First-principles data

compound; symmetry; functional; hole mobility calculated with full matrix elements [cm²/Vs]
wurtzite BeO; No. 186; full matrix elements in PBEsol, on HSE06's bands; 94
AgZn₂GaSe₄; No. 121; full matrix elements in PBEsol, on HSE06's bands; 72
Rb₃Ag₃As₂; No. 166; full matrix elements in PBEsol, on HSE06's bands; 8
Al₅As₃Se₃; No. 25; full matrix elements in PBEsol, on HSE06's bands; 9
ilmenite NaSbO₃; No. 148; full matrix elements in PBEsol, on HSE06's bands; 0.0
Be₂SeS; No. 115; full matrix elements in PBEsol, on HSE06's bands; 260
RbNbO3; P4mm; full matrix elements in PBEsol, on HSE06's bands; 4.5
CdAsP; No. 24; full matrix elements in PBEsol, on HSE06's bands; 110